{"compound": "H4CoNBr3", "space_group": "P63, No. 173", "method": "GGA-PBEsol", "V/N [Å³/atom]": 15.7}
{"compound": "KGeBi", "space_group": "P63mc, No. 186", "method": "PET-OMat-S (machine-learned potential)", "ΔH_f [eV/atom]": -0.16}
{"compound": "IrCo2Ni2Si10", "space_group": "R3m, No. 160", "method": "DFT-LDA", "V/N [Å³/atom]": 13.0}
{"compound": "CS2", "space_group": "P42/mnm, No. 136", "system": "under an applied pressure of 1.5 GPa", "method": "MS2", "calculated energy band gap [eV]": 2.65}
{"compound": "CrVO4-type GaPO4", "method": "GGA-PBEsol", "ΔH_f [eV/atom]": -2.18, "experiment": "GaPO4 (trigonal, P3121): formation enthalpy = -1413 kJ/mol"}
{"compound": "Ba3LaZn4", "space_group": "P4/mmm, No. 123", "method": "GGA-PBEsol", "V/N [Å³/atom]": 29.9}
{"compound": "CaGeTe2", "space_group": "P4/mmm, No. 123", "method": "WC", "calculated direct band gap [eV]": 0.837}
{"compound": "HfTi2Te6", "space_group": "P-31c, No. 163", "method": "DFT-LDA", "remark": "doubtful: it includes the strain energy of another functional's geometry", "ΔH_f [eV/atom]": -0.73}
{"compound": "Ba3Ni2O6", "space_group": "I4/mmm, No. 139", "method": "MACE-MPA-0 (machine-learned potential)", "V/N [Å³/atom]": 15.9}
{"compound": "InAl4As4Sb", "space_group": "I-4m2, No. 119", "method": "MN15", "calculated direct band gap [eV]": 2.839}
{"compound": "hcp La", "space_group": "P63/mmc", "method": "SevenNet-l3i5 (machine-learned potential)", "bulk elastic modulus [GPa]": 28, "experiment": "La (hexagonal, P63/mmc): bulk modulus = 28 GPa"}
{"compound": "Cu4CdHgI8", "space_group": "Amm2, No. 38", "method": "GGA-PBEsol", "average electron effective mass [m0]": 0.20}
{"compound": "Pb4HgTe5", "space_group": "I4/mmm, No. 139", "system": "(001) in-plane biaxial strain of -2%", "method": "r²SCAN", "perpendicular strain ε_⊥ along the (001) normal [%]": 1.228}
{"compound": "La2NiSnO6", "space_group": "P4/mmm", "system": "at 4.5 GPa", "method": "GGA-PBEsol", "net magnetic moment μ [μB per atom]": 0.05}
{"compound": "cubic perovskite BaNbO3", "system": "(111) in-plane biaxial strain of +0.5%", "method": "HSE", "calculated energy band gap [eV]": 0.00}
{"compound": "ScAlSi2", "space_group": "P-3m1, No. 164", "method": "r²SCAN", "average DOS within approximately ±0.2 eV of the Fermi level [states/eV per atom]": 0.258}
{"compound": "Li3NbS2Se2", "space_group": "Cc, No. 9", "system": "Cc-type order, 53% pairs of dissimilar atoms", "method": "MACE-MPA-0+D3(BJ) (machine-learned potential)", "ΔH_f [eV/atom]": -1.05}
{"compound": "Li2MgCdP2", "space_group": "P-4m2, No. 115", "method": "GGA-PBEsol", "Θ_D (elastic) [K]": 446.5}
{"compound": "KGaGeO4", "space_group": "I-4, No. 82", "method": "MACE-MPA-0 (machine-learned potential)", "ΔH_f [eV/atom]": -1.99}
{"compound": "Lu2PBi", "space_group": "P4/nmm", "method": "SOGGA11", "V/N [Å³/atom]": 29.6}
{"compound": "In3Al4As6Sb", "space_group": "Imm2, No. 44", "system": "cell parameters taken from Ga3Al4As6Sb", "method": "HSE", "mean nearest-neighbour (NN) spacing [Å]": 2.459, "In-site bond length averaged over the 4 nearest neighbours [Å]": 2.570}
{"compound": "Nb2Sn", "space_group": "P63/mmc, No. 194", "method": "HSE", "calculated energy band gap [eV]": 0.00}
{"compound": "ZrTa2SnSe8", "space_group": "P2/m, No. 10", "method": "r²SCAN+rVV10", "ΔH_f [eV/atom]": -0.94}
{"compound": "C6H10S6", "space_group": "C2", "system": "at 6 GPa", "method": "r²SCAN+D3(BJ)", "lattice parameter along the a axis [Å]": 13.99, "b-axis length [Å]": 4.806, "cell length c [Å]": 7.131, "ρ [g/cc]": 2.024, "mean nearest-neighbour (NN) spacing [Å]": 1.284, "average S-site bond length (first coordination sphere) [Å]": 1.635}